First-principles data

| Crystal | Symmetry | Case | Method | Result |
|---|---|---|---|---|
| zinc oxide ZnO | #186 | wurtzite structure, in shear on (11-22) along [-1-123], other stresses relaxed | r2SCAN meta-GGA | shortest Zn-O distance (among the unstrained crystal's neighbours, at the highest stress) 1.97 Å; longest Zn-O distance (among the unstrained crystal's neighbours, at the highest stress) 2.00 Å |
| gaseous Zn(acac)2(py) | - | acac: acetylacetonato, py: pyridine | PBE0-D3(BJ) | shortest Zn-O distance (centre to ligand) 1.979 Å; longest Zn-O distance (centre to ligand) 2.060 Å; Zn-N distance (centre to ligand) 2.110 Å; intrinsic atomic orbital charge on the central Zn 1.52 e; Bader charge on the central Zn 1.39 e |
| gaseous Zn(dmae)2⁺ | - | doublet, rearranged, cation of: bis(2-dimethylaminoethoxo)zinc | ωB97X-D3(BJ) | shortest Zn-O distance 1.832 Å; shortest Zn-N distance 2.047 Å |
| gaseous Zn(OH)2⁺ | - | doublet, cation of: dihydroxozinc | ωB97X-D3(BJ) | shortest Zn-O distance (center to ligand) 1.729 Å; longest Zn-O distance (center to ligand) 1.893 Å; O-Zn-O angle 175 degrees |
| gaseous Zn(OtBu)2⁻ | - | doublet, anion of: bis(tert-butoxo)zinc | ωB97X-D3(BJ) | shortest Zn-O distance (center to ligand) 1.907 Å; longest Zn-O distance (center to ligand) 1.925 Å; O-Zn-O angle 114 degrees |
| gaseous [Zn(OSiMe3)2]2 | - | - | PBE0-D3(BJ) | shortest Zn-O distance (centre to ligand) 1.777 Å; longest Zn-O distance (centre to ligand) 1.949 Å; intrinsic atomic orbital charge on the central Zn 1.49 e; Bader charge on the central Zn 1.32 e; distance between the two central atoms 2.842 Å |
| gaseous Zn(OMe)2⁻ | - | doublet, anion of: dimethoxozinc | ωB97X-D3(BJ) | shortest Zn-O distance (center to ligand) 1.903 Å; longest Zn-O distance (center to ligand) 1.913 Å; O-Zn-O angle 114 degrees |
| gaseous Zn(O2CH)⁻ | - | singlet, rearranged, anion of: (formato)zinc | ωB97X-D3(BJ) | shortest Zn-O distance 2.181 Å |
| gaseous Zn(O2CH)2⁺ | - | doublet, rearranged, cation of: bis(formato)zinc | ωB97X-D3(BJ) | shortest Zn-O distance 1.914 Å |